When Mo₄TaTiW₂ (R3̄m, #166) is calculated with PBEsol, the bulk modulus K is 261 GPa.
We ran r2SCAN on C₂GeSi (P4̄m2, #115) (under 2 GPa) and found that its ΔV/V is -0.933 %.
We ran HSE06 on CdF₆Si (R3̄, #148) (ε_biax = -2% in the (101̄0) plane) and found that its lowest optical-branch frequency at the BZ center (negative for an imaginary mode) is 95.78 cm⁻¹.
When Cs₂InSb (Amm2, #38) is calculated with PBEsol, the modulus of rigidity (Hill average) is 4.79 GPa, the E_VRH is 12.79 GPa, the isotropic Poisson ratio (VRH) is 0.335, the isotropic aggregate VP is 2.083 km/s and the aggregate shear-wave velocity VS is 1.037 km/s.